formula  system  method  remark  result
clean (11-20) AlN  reaction GeH4(g) → GeH3* + H* (dissociative adsorption; GeH3 goes to the N atom and H to the Al atom) at two bonded surface atoms (bare Al and bare N), in-plane supercell area of 1.07 nm²  r²SCAN+rVV10  charges from the smooth valence density  total Bader charge of the incoming gas-phase atoms at the transition state -0.20 e; total Bader charge of the atoms that came from the gas, with the products adsorbed -0.31 e
interstitial Sc atom in amorphous hydrogenated silicon nitride, a-SiN:H, containing 20 at.% H  defect charge +1, EF at mid-gap, mean over cells (lowest-energy site in each)  PBEsol on r²SCAN geometries  not checked against measurements; the glass is a bond-switching model; the guest binds to a flaw of the glass in some cells  dissolution energy relative to bulk Sc -1.77 eV; solution energy relative to an isolated Sc atom -6.30 eV
Ni4 supported on trimethylsilylated α-cristobalite SiO2(101) with OSiMe3 and OH surface densities of 2.4 and 2.4 nm⁻², respectively  unreacted with the surface  rev-vdW-DF2  the same calculation in r2SCAN+rVV10 missed its lab check; may include a change of the surface itself; an atom lies within the surface; rests on an intact structure that is metastable against reacting with the surface; the flat form isn't level  energy of the heaped or upright form relative to the flat-lying form -0.28 eV
fluorite CaF2  O–O defect pair (OF–OF), charge +1, D2h symmetry, atom: the other of the defect's two O, with 1 O, 4 Ca and 4 F as neighbours  DFT-r2SCAN  -  ωE (stiffest axis, all other atoms clamped) 841 1/cm; single-atom vibrational frequency along the axis of intermediate stiffness with all other atoms frozen 381 1/cm; Einstein-oscillator wavenumber ν̃_E for one atom vibrating along its axis of smallest force constant in an otherwise rigid lattice 200 1/cm
4H-SiC (P63mc) with Ti on 6.25% of the Si sites (3.0×10²¹ cm⁻³)  periodic array of neutral dopants, site beside 4 C (quasi-cubic), at the undoped r2SCAN lattice, site symmetry 3m, no spin-orbit coupling  HSE06 on r²SCAN geometries  not checked against measurements; another form is close in energy, and other methods may prefer it  centroid of the second-lowest Ti d resonance in the conduction band, measured from the valence band maximum 5.61 eV; E − EV at the bottom of the second-lowest Ti d conduction-band level 5.41 eV; E_top(second-lowest Ti d level, in CB) − E_VBM 5.94 eV; fractional occupation of the second-lowest Ti d level in the CB 0.0 %; Ti projection of the second-lowest Ti d-like band in the CB 33 %
the reaction RhCl(CO)2* → RhCl(CO)* + CO* on Al/Rh-terminated RhAl(110) precovered with 11.9 H per nm²  1.01 nm² cell  r²SCAN+rVV10//rev-vdW-DF2  the same calculation in rev-vdW-DF2 missed its lab check on clean surfaces' barriers; the saddle has no imaginary mode on a rigid slab  transition-state energy relative to the adsorbed reactant 0.98 eV; transition-state energy relative to the gas-phase reactant -2.26 eV; transition-state energy relative to that on the clean surface, both referenced to the gas phase 1.23 eV
Mo atom dissolved interstitially in amorphous Sc2O3  net charge +1, mean of per-cell minimum-energy sites  DFT-r2SCAN  this method missed its lab check; a learned potential made the glass; charge or spin leaves the guest in some cells  nearest-neighbour distance from Mo 2.04 Å
reaction Si2H6* + Cl* → SiH3SiH2* + HCl* on Ni-terminated δ-Ni2Si(100) (axes b < a < c) precovered with 5.7 Cl per nm²  in-plane cell area 1.05 nm²  optB88-vdW//rev-vdW-DF2  the same calculation in rev-vdW-DF2 missed its lab check on clean surfaces' barriers; the layer rearranges into a higher form than its reference, and a lower one may exist; it may split as it lands  activation barrier from reactants adsorbed at infinite separation 1.49 eV